DFT results

HSE06 run on ScSeF (P63/mmc), at the lattice parameters of YSeF finished: calculated smallest valence-to-conduction band gap at the same k-point = 2.171 eV